Formula; Symmetry; Case; Method; Result; observed
ZrSnO4; Cmmm, No. 65; -; PBE; calculated energy band gap 1.75 eV; -
Mg5ZnSe6; Cmmm; -; PBEsol; harmonic mean of the directional hole effective masses 0.491 m0; -
anatase-type tin dioxide; -; -; HSE06@PBE; calculated energy band gap 3.25 eV; SnO2 (P42/mnm): band gap = 3.54 eV
Sn4S7Se; R3m; +0.75% uniaxial strain along [1-100]; PBE; "E_strain 0.233 meV per atom; uniaxial stress (tension positive) 0.448 GPa"; -